Calculated properties

TaN on c-BN(001) by r2SCAN -> interface energy 1.62 J/m^2